First-principles data

S diffusion along the coincidence-site-lattice interface between Cu(111) and Ta-terminated WC-structured TaN(0001) (near-coincidence 4:3 cell, rotated through 30°, TaN layer under -0.6% and -0.6% in-plane strain) was studied in DFT-r2SCAN (remark: this method missed its lab check; an idealized interface), where its ΔE_sub of S relative to the most stable S state there equals 0.03 eV and its energy of the S_Cu–V_Cu pair relative to the most stable S state there equals 0.00 eV.
Within DFT-PBEsol, S diffusion along the coincidence interface of Mo(001) with TiN(001) (near-coincidence 8:9 cell, rotated through 45°, TiN layer under -0.7% and -0.7% in-plane strain) (remark: the same calculation in r2SCAN missed its lab check; an idealized interface) is found to have a ΔE_sub of S relative to the most stable S state there of 0.00 eV, an energy of the S_Mo–V_Mo pair relative to the most stable S state there of 0.24 eV and a ΔE_int for S (interstitial or interstitialcy, relative to the most stable S state there) of 0.39 eV.
sulfur diffusion along the CSL heterointerface of Ru(0001) and Ti-terminated TiN(111) (near-coincidence 16:13 cell, rotated through 13.9°, TiN layer under 0.3% and 0.3% in-plane strain) was studied in RPBE (remark: the same calculation in r2SCAN missed its lab check; an idealized interface), where its ΔE_sub of S relative to the most stable S state there equals 0.00 eV, its energy of the S_Ru–V_Ru pair relative to the most stable S state there equals 0.76 eV and its ΔE_int for S (interstitial or interstitialcy, relative to the most stable S state there) equals 1.01 eV.